crystal & case & method & Si-Si Wiberg bond order (bond to the leaving group) & partial charge on the central Si from IAO population analysis [e] & leaving Si atom charge (IAO) [e] & Wiberg bond index of the newly formed Si–O bond \\
\hline
the first intermediate in the aqueous oxidation of the Si-Si bond of SiHF-Si on an edge of a ten-atom cage cut from silicon and capped with H, as on a (100) face (a cluster model of silicon) by H2O2 with F⁻ & 3 further explicit waters, etchant at 1 mol/L, its parts already together, multistep oxidation; at this point: adduct & ωB97M-V/SMD//B3LYP-D4 & 0.96 & 0.77 & 0.02 & 0.17 \\